DFT results

| Compound | Case | Method | Remark | Energy relative to 0.875 rock-salt MgO + 0.125 rock-salt SrO [meV per formula unit] |
|---|---|---|---|---|
| cell of 16 MgO formula units in the NaCl structure with 2 Sr substituting for Mg | one special quasirandom structure, stress-free | HSE06 on r2SCAN+rVV10 geometries | not checked against measurements | 258.6 |